wurtzite AlN (P63mc), Ir on Al's site, charge -1, spin 3/2, about C3v symmetry, nucleus: Al with 4 N at 1.84 to 1.91 Å, 3.01 Å from the atom with the most spin, mean of 3 alike by HSE06 (remark: the isotropic part lacks core polarization) → isotropic ²⁷Al hyperfine coupling a 3.79 MHz, axial ²⁷Al hyperfine coupling b (A∥ = a + 2b) 0.56 MHz